formula	symmetry	system	functional	remark	result
monoclinic Ga$_{2}$O$_{3}$	-	vacancy-S pair (VO–SO)	HSE06	-	net spin moment at charge +4 0 μ_B; net spin moment at charge +2 0 μ_B; net spin moment at charge 0 0 μ_B
BaPd$_{2}$S$_{4}$	P2$_{1}$/m	N-for-S substitution (NS), site 2e at 0.03 0.25 0.79, in the growth that favours it most	r²SCAN with HSE06 band edges	-	midgap formation energy 3.02 eV
CaF$_{6}$Sn$_{2}$	P-1	(010) slab, terminated by F over SnF, from the bulk band edges	HSE06	-	electron affinity (EA) 2.27 eV
Yb2GeSe4	P21/m	(100) surface, ending in Ge (out of YbGe) over 2 Se, Yb (out of YbGe) and Yb	r²SCAN+rVV10	-	mean of the two principal surface stresses (tension positive) 1.3 N/m
YSi$_{1-x}$Co$_{x}$ (x = 0.25)	Cmcm	random solid solution	r2SCAN	-	mixing energy 18.0 meV per atom; alloy interaction parameter 0.192 eV per shared site; ρ 4.76 g cm⁻³; excess volume relative to Vegard's law 1.1 %
MoS2	-	Zn migration by the interstitial mechanism, bulk 2H, charge +2	RPA+ on r²SCAN's orbitals	this method missed its lab check	diffusion barrier in the (0 0 1) plane 0.51 eV
AsPSnZn	I2$_{1}$2$_{1}$2$_{1}$	Sn vacancy defect (VSn), in the growth that favours it most	r²SCAN with HSE06 band edges	-	defect formation energy of the -4 charge state for E$_{F}$ at the valence band edge 7.22 eV
Ho$_{2}$Zn$_{17}$	R-3m	(01-12) slab, terminated by half a plane of Zn over Ho	r2SCAN	-	mean of the two principal surface stresses (tension positive) 1.3 N/m
PRuS	P2$_{1}$/c	Ru vacancy defect (VRu)	r²SCAN with HSE06 band edges	further charges may be stable	E(+/0) - E$_{VBM}$ 0.67 eV; E$_{CBM}$ - E(+/0) 0.56 eV; E(0/-) - E$_{VBM}$ 0.88 eV; E$_{CBM}$ - E(0/-) 0.35 eV; E(-/2-) - E$_{VBM}$ 1.11 eV; E$_{CBM}$ - E(-/2-) 0.12 eV
InO$_{7}$P$_{2}$Rb	P2$_{1}$/c	(001) slab, terminated by half a plane of O over O	r2SCAN	-	occupied surface-state energy relative to the VBM 0.44 eV; energy separation of unfilled surface states below the conduction-band bottom 0.54 eV; mean of the two principal surface stresses (tension positive) 0.9 N/m
BiO$_{4}$Y	P2/c	Y vacancy defect (VY)	HSE06	-	E(3+/2+) - E$_{VBM}$ 0.74 eV; E$_{CBM}$ - E(3+/2+) 1.42 eV; E(2+/+) - E$_{VBM}$ 0.99 eV; E$_{CBM}$ - E(2+/+) 1.17 eV; E(-/3-) - E$_{VBM}$ 1.93 eV; E$_{CBM}$ - E(-/3-) 0.23 eV
Bi$_{6}$MgO$_{16}$S$_{2}$	C2	Mg antisite on the Bi site (MgBi), site 4c at 0.02 0 0.69	r²SCAN with HSE06 band edges	further charges may be stable	photoluminescence linewidth at 300 K for recombination of a conduction-band electron with the defect in charge state 0 0.67 eV
AuMn	P4/mmm	(110) slab, terminated by AuMn over AuMn	r2SCAN	-	WF 4.60 eV
CuPt-ordered AsIn$_{2}$P	R3m	interstitial P (P$_\text{i}$)	r²SCAN+rVV10 with HSE06 band edges	-	N$_{unpaired}$ (q = +2) 1; N$_{unpaired}$ (q = +1) 0.00; N$_{unpaired}$ (q = 0) 1
AlGa$_{3}$P$_{4}$	P-43m	P vacancy defect (VP)	DD-RSH-CAM	further charges may be stable	E(3+/+) - E$_{VBM}$ 0.30 eV; E$_{CBM}$ - E(3+/+) 2.08 eV; E(+/-) - E$_{VBM}$ 1.33 eV; E$_{CBM}$ - E(+/-) 1.05 eV; E(-/3-) - E$_{VBM}$ 2.24 eV; E$_{CBM}$ - E(-/3-) 0.14 eV
B4 OZn	-	N-In pair (NO–InZn)	HSE06	-	binding energy for Fermi level in the middle of the gap (isolated defects minus complex) 0.79 eV; binding energy for Fermi level at the conduction band minimum (isolated defects minus complex) 0.91 eV; binding energy for neutral pair from neutral constituents (isolated defects minus complex) 2.05 eV
monoclinic Ag$_{2}$CO$_{3}$	-	(11-1) slab, terminated by AgO over C, from the bulk band edges	r2SCAN	-	electron affinity (EA) 4.44 eV
Fe$_{6}$Ge$_{4}$Zr	R-3m	(01-12) slab, terminated by Ge over 2 Fe	r2SCAN	-	E$_{surf}$ 1.40 J/m²
AgCd$_{2}$GaSe$_{4}$	I-42m	Cd antisite on the Ga site (CdGa)	r²SCAN+rVV10 with HSE06 band edges	-	N$_{unpaired}$ (q = 0) 1; N$_{unpaired}$ (q = -1) 0.00
CuMgP$_{2}$Y	P3m1	(10-12) slab, terminated by P over Mg, from the bulk band edges	r2SCAN	-	valence band maximum below the vacuum level 3.75 eV
BiPSr$_{2}$Zn	P2$_{1}$/m	P antisite on the Bi site (PBi), in the growth that favours it most	r²SCAN+rVV10 with HSE06 band edges	-	midgap formation energy 0.49 eV
orthorhombic B4 Ni1 Tm1 (100)	Pbam, orthorhombic	B termination above TmNiB2, B, B and TmNiB	r2SCAN	-	mean of the two principal surface stresses (tension positive) 1.6 N/m
BaNi$_{2}$S$_{4}$	P2$_{1}$/m	(001) slab, terminated by S over 2 S, from the bulk band edges	HSE06	-	valence band maximum below the vacuum level 6.95 eV
CaF$_{2}$	Fm-3m	interstitial Li (Li$_\text{i}$), in the growth that favours it most	r²SCAN with HSE06 band edges	-	defect formation energy of the +1 charge state for E$_{F}$ at the valence band edge -6.00 eV